## GaInSeTe (P3m1, no. 156), free-standing 2D crystal, 4-layer slab
PBEsol+D3(BJ) results
calculated band gap E_g: 0.3 eV